1. spinel ZnIn₂O₄: r2SCAN+rVV10 elastic shear modulus 64 GPa, Young modulus 169 GPa
2. AgMgAlTe3 (Cm): r2SCAN+rVV10 crystallographic density Dx 4.79 g/cm^3, energy above the lowest-energy combination of other phases 25 meV per atom, E_coh 3.29 eV atom⁻¹
3. Bi7Ta3O18 (P1): r2SCAN+rVV10 crystallographic density Dx 9.50 g/cm^3, energy above the lowest-energy combination of other phases 1 meV per atom, E_coh 5.44 eV atom⁻¹; vs expt.: Bi7Ta3O18 (phase not stated): density = 9.395 g/cm³ (from XRD lattice parameters)
4. tetragonal ZnZr₈N₄ (No. 87): anisotropic Eliashberg theory in r2SCAN anisotropic Eliashberg Tc (r2SCAN, with any spin-orbit correction) 2.8 K
5. cubic Dy₃SnC (No. 221): r²SCAN unscreened plasma frequency ωp from the r²SCAN functional 3.28 eV, electrical resistivity of a square nanowire 8 nm wide at 300 K (r2SCAN) 67.6 micro-ohm cm, phonon-limited electrical resistivity at 77 K from the Ziman formula 6.16 micro-ohm cm, Drude mean free time of electrons at 300 K from the r2SCAN functional 13.4 fs, r2SCAN relative temperature coefficient of the electron-phonon resistivity, d(ln ρ)/dT, at 300 K 0.370 % per K, resistivity ratio of the least conductive to the most conductive direction at the r2SCAN level 1.00
6. rhombohedral BeGa₂O₄ (No. 148): HSE06 calculated smallest direct band-gap energy Eg,dir 5.00 eV
7. tetragonal LuAsO₄ (No. 141): r2SCAN's bands fitted to HSE06's (with spin-orbit coupling) bandgap of the input band structure (HSE06 with SOC) 6.00 eV
8. monoclinic ZnSbO₂Cl (No. 11): HSE06 calculated smallest direct band-gap energy Eg,dir 4.25 eV